Calculated properties

| Crystal | Space group | System | Theory | Remark | Result |
|---|---|---|---|---|---|
| BaSrTi2O6 | No. 123 | - | DFT-LDA | doubtful | hole mass (harmonic mean over directions) 1.106 m_e |
| 1T-HfS2 | P-3m1 | - | DFT-LDA | - | hole mass (harmonic mean over directions) 0.623 m_e |
| Mg5S3Se2 | R3m | - | DFT (PBE) | - | hole mass (harmonic mean over directions) 0.745 m_e |
| La3NbO7 | No. 63 | +2.4% uniaxial deformation along [100], cell otherwise fixed | r2SCAN meta-GGA | - | hole mass (harmonic mean over directions) 2.015 m_e; energy relative to the unstrained cell 6.310 meV/atom; uniaxial stress, positive in tension 5.911 GPa |
| LaLuAl2O6 | No. 51 | -3.6% (010) biaxial strain | DFT (PBE) | doubtful | hole mass (harmonic mean over directions) 1.287 m_e; energy relative to the unstrained cell 40.07 meV/atom |
| Pb2TiSnO6 | No. 123 | - | DFT (PBEsol) | - | hole mass (harmonic mean over directions) 0.462 m_e |
| Lu3CuS3Te2 | No. 189 | +1.5% (10-10) biaxial strain | PBEsol+D3 | - | hole mass (harmonic mean over directions) 0.684 m_e |
| InGaZnO4 | No. 160 | +0.8% (0001) biaxial strain | DFT (PBE) | doubtful | hole mass (harmonic mean over directions) 0.996 m_e |
| AgZn2GaO4 | No. 10 | - | DFT (PBEsol) | - | hole mass (harmonic mean over directions) 0.595 m_e |
| CaH4ZnO4 | - | nanosheet, both in-plane lattice constants changed by -1% | GLLB-SC | doubtful | hole mass (harmonic mean over directions) 1.527 m_e |
| Al8Te2Se3S3 | Cm | - | PBEsol+D3(BJ) | - | hole mass (harmonic mean over directions) 0.659 m_e |
| β-Zn2V2O7 | No. 12 | uniaxially strained by -3.6% along [100] | DFT (PBEsol) | doubtful | hole mass (harmonic mean over directions) 3.001 m_e |
| In2GeHfO7 | No. 8 | - | WC | doubtful | hole mass (harmonic mean over directions) 2.246 m_e |
| ScTaO4 | No. 115 | - | DFT-LDA | - | hole mass (harmonic mean over directions) 1.157 m_e |
| Ti3Hf3N8 | No. 44 | - | DFT-LDA | doubtful | hole mass (harmonic mean over directions) 0.696 m_e |
| Al2AsP | No. 216 | - | DFT (PBEsol) | - | hole mass (harmonic mean over directions) 0.276 m_e |
| K3Br2I | No. 139 | - | DFT (PBE) | - | hole mass (harmonic mean over directions) 1.173 m_e |
| MgGeSn2O6 | No. 146 | - | TPSS | - | hole mass (harmonic mean over directions) 1.917 m_e |
| PbB2SnO6 | No. 148 | - | PW91 | - | hole mass (harmonic mean over directions) 1.892 m_e |
| Al4TeSeS2 | No. 156 | - | PBE+D3(BJ) | - | hole mass (harmonic mean over directions) 0.303 m_e |
| Pb2Se2VO8Cl | No. 4 | at 4 GPa | r2SCAN meta-GGA | - | hole mass (harmonic mean over directions) 3.781 m_e |
| SrCaTi2O6 | I-42m | - | DFT (PBEsol) | doubtful | hole mass (harmonic mean over directions) 1.880 m_e |
| GeP | - | nanosheet, both in-plane lattice constants changed by +1% | DFT-LDA | - | hole mass (harmonic mean over directions) 2.214 m_e |
| Pb3Nb2O8 | No. 5 | - | DFT (PBEsol) | - | hole mass (harmonic mean over directions) 1.165 m_e |